DFT results

Within DFT (r2SCAN), La2MgSn (No. 225) is found to have a Fermi-level density of states of 0.63 per eV per atom. Within DFT (r2SCAN), CuNbPd4 (No. 12) is found to have a size of the Cu NMR quadrupolar coupling C_Q of 23.5 MHz and a highest NQR transition frequency for Cu of 11.8 MHz. SrYZn4 (No. 191) was studied in DFT (r2SCAN), where its volume per atom equals 22 Å³ per atom. Cl10NbP (No. 2) was studied in r²SCAN+rVV10 shifted to the HSE06 gap, where its direct absorption onset at α = 1 μm⁻¹ equals 3.54 eV, its computed onset energy in excess of the band gap E_g equals 0.17 eV, its direct absorption onset at α = 10 μm⁻¹ equals 3.71 eV, its linear absorption coefficient (direct transitions, 589 nm) equals 0.00 per μm and its ideal solar cell efficiency for a 0.5 μm thick absorber with direct absorption only equals 1.1 %.